First-principles data

## wurtzite ZnO, pair made of silver replacing zinc and sulfur replacing oxygen, charge state 0, approximately C_3v symmetry
RPBE at r2SCAN's lattice results
mean separation of the defect's sulfur atom from 3 neighbouring zinc atoms: 2.244 Å